First-principles data

Y<sub>8</sub>CN<sub>3</sub>S<sub>3</sub> in R-3m, rhombohedral
functional: DFT-r2SCAN
field gradient Vzz (C): 0.22 ×10²¹ V/m²
field gradient's asymmetry (C): 0.00
field gradient Vzz (N): -0.35 ×10²¹ V/m²
field gradient's asymmetry (N): 0.61
quadrupole coupling size (N): 0.171 MHz
highest NQR line (N): 0.155 MHz